First-principles data

Sn(NMe2)4 adsorbed on bare cubic TaN(100), distorted, coverage 0.65 per nm², intact by rev-vdW-DF2 (remark: the thin slab distorts; the surface is metastable, as it has a lower form; at best metastable, as a reacted form is lower in r2SCAN+rVV10) -> shortest bond from adsorbate N to surface Ta 2.29 Å